First-principles data

When antipolar orthorhombic (Pbca) Hf0.5Zr0.5O2 with S on 3.12% of the anion sites (zero external stress, random alloy modelled by one Hf16Zr16O62S2 SQS) is calculated with r²SCAN+rVV10, the average Bader charge per Hf atom is 2.71 e, the average Bader charge per Zr atom is 2.67 e, the average Bader charge per O atom is -1.35 e and the average Bader charge per S atom is -1.15 e.
We ran r²SCAN+rVV10 on Hf0.5Zr0.5O2 with the antipolar Pbca structure (coherent with the (111) plane of the polar phase at -3% biaxial strain, in its own most stable orientation, one SQS supercell (Hf16Zr16O64)) and found that its average Bader charge per Hf atom is 2.72 e, its average Bader charge per Zr atom is 2.69 e and its average Bader charge per O atom is -1.35 e.
We ran r²SCAN+rVV10 on Hf0.5Zr0.5O2 in the polar orthorhombic phase (space group Pca2_1, No. 29) with uncompensated V_O on 1.56% of O sites (zero external stress, random alloy modelled by one Hf16Zr16O63 SQS) and found that its average Bader charge per Hf atom is 2.73 e, its average Bader charge per Zr atom is 2.61 e and its average Bader charge per O atom is -1.36 e.
When HfO2 in space group Pca2₁ (No. 29) (on a (111) polar-phase template at -1% epitaxial strain, each phase in its own minimum-energy orientation) is calculated with r²SCAN+rVV10, the average Bader charge per Hf atom is 2.73 e and the average Bader charge per O atom is -1.36 e.
When monoclinic P21/c Hf0.5Zr0.5O2 with 3.12% anion-site N doping and 1.56% of O sites vacant for charge compensation (zero external stress, random alloy modelled by one Hf16Zr16O61N2 SQS) is calculated with r²SCAN+rVV10, the average Bader charge per Hf atom is 2.70 e, the average Bader charge per Zr atom is 2.67 e, the average Bader charge per O atom is -1.35 e and the average Bader charge per N atom is -1.74 e.
We ran r²SCAN+rVV10 on polar orthorhombic (Pca21) Hf0.25Zr0.75O2 with uncompensated vacancies on 4.69% of the O sites (stress-free, one quasi-random Zr24Hf8O61 cell) and found that its average Bader charge per Hf atom is 2.71 e, its average Bader charge per Zr atom is 2.54 e and its average Bader charge per O atom is -1.36 e.
When monoclinic (P21/c) Hf0.5Zr0.5O2 with N on 3.12% of the anion sites and compensating vacancies on 1.56% of the O sites (clamped to the polar phase's (001) plane at 0% biaxial strain, in its own lowest orientation, one quasi-random Hf16Zr16O61N2 cell) is calculated with r²SCAN+rVV10, the average Bader charge per Hf atom is 2.70 e, the average Bader charge per Zr atom is 2.67 e, the average Bader charge per O atom is -1.35 e and the average Bader charge per N atom is -1.73 e.
When tetragonal (P42/nmc) Hf0.5Zr0.5O2 with N on 1.56% of the anion sites and F on 1.56% of the anion sites (stress-free, one quasi-random Hf16Zr16O62NF cell) is calculated with r²SCAN+rVV10, the average Bader charge per Hf atom is 2.73 e, the average Bader charge per Zr atom is 2.69 e, the average Bader charge per O atom is -1.36 e, the average Bader charge per F atom is -0.82 e and the average Bader charge per N atom is -1.74 e.
We ran r²SCAN+rVV10 on HfO2 in the polar orthorhombic phase (space group Pca2_1, No. 29) with uncompensated V_O on 4.69% of O sites (supercell of Hf32O61, σij = 0 for all components) and found that its average Bader charge per Hf atom is 2.61 e and its average Bader charge per O atom is -1.37 e.
We ran r²SCAN+rVV10 on polar Pca2₁ HfO2 with anion-site N at 6.25% and charge-compensating O vacancies at 3.12% of the O sites (supercell of Hf32O58N4, σij = 0 for all components) and found that its average Bader charge per Hf atom is 2.71 e, its average Bader charge per O atom is -1.37 e and its average Bader charge per N atom is -1.80 e.
When tetragonal (P42/nmc) HfO2 with uncompensated vacancies on 3.12% of the O sites (clamped to the polar phase's (111) plane at 0% biaxial strain, in its own lowest orientation, Hf32O62 cell) is calculated with r²SCAN+rVV10, the average Bader charge per Hf atom is 2.66 e and the average Bader charge per O atom is -1.37 e.
We ran r²SCAN+rVV10 on monoclinic (P21/c) Hf0.25Zr0.75O2 with uncompensated vacancies on 6.25% of the O sites (stress-free, one quasi-random Zr24Hf8O60 cell) and found that its average Bader charge per Hf atom is 2.72 e, its average Bader charge per Zr atom is 2.48 e and its average Bader charge per O atom is -1.35 e.